Crystal & Case & Functional & Remark & log10 of the reaction rate per free site in s⁻¹ from the gas phase at 1 Torr and 25 °C & log10 of the reaction rate per free site in s⁻¹ from the gas phase at 1 Torr and 250 °C & log10 of the reaction rate per free site in s⁻¹ from the gas phase at 1 Torr and 600 °C & log10 of the forward rate constant (s⁻¹) at 25 °C, starting from the adsorbed reactant & log10 of the forward rate constant (s⁻¹) at 250 °C, starting from the adsorbed reactant & log10 of the forward rate constant (s⁻¹) at 600 °C, starting from the adsorbed reactant \\
\hline
Si(111), with one H on each top Si atom & etch step (*Si)SiH2(OH) + H2O(g) → *SiH + SiH2(OH)2(g) (H2O breaking the last Si-Si back bond), 1.15 nm² cell & transition-state theory on HSE06-D3(BJ)//r2SCAN+rVV10 with a ωB97M-V cluster correction & r2SCAN+rVV10 missed its lab check on barriers & -16.3 & -8.3 & -4.0 & -11.8 & -1.9 & 3.3 \\